Calculated properties

## HgPt5Pd2 (#139)
r2SCAN results
density ρ: 18.36 g/cm3
⟨d_NN⟩: 2.765 Å
unit-cell parameter a: 3.973 Å
cell length c: 15.91 Å
average Hg-site bond length (12 nearest neighbors): 2.835 Å

## AgSbO2 (#166)
HSE06 results
average volume per atom: 15.8 Å^3/atom

## BiN2F5 (#71), biaxially strained by -1.5% in the (100) plane
PET-OMat-S+D3(BJ) (machine-learned potential) results
average volume per atom: 18.2 Å^3/atom

## Zn2PN3 (Cmc21)
HSE06 results
calculated E_g^dir: 5.000 eV

## Co3PtCu3 (#44)
v2-sregTM results
total magnetic moment per atom: 0.76 μ_B/atom

## B6Sb (#166)
PBEsol results
calculated E_g^dir: 2.378 eV

## Mn3AuN (#115), biaxially strained by +3% in the (110) plane
PBEsol+DMFT results
maximum long-time d-shell magnetic moment in the paramagnetic phase: 3.675 μ_B
max. d-shell μ_inst: 3.817 μ_B

## Ag8Sn3 (C2/m)
r2SCAN results
Debye temperature derived from elastic moduli: 167.0 K